Simulation summary

formula, case, method, remark, segregation energy at the preferred site with respect to the substitutional position in bulk Rh (negative = exothermic) [eV]
Rh (fcc) sigma-3 (112)[1-10] symmetric tilt grain boundary containing Cr, one solute atom per 0.71 nm², DFT-r2SCAN, this method missed its lab check, 0.03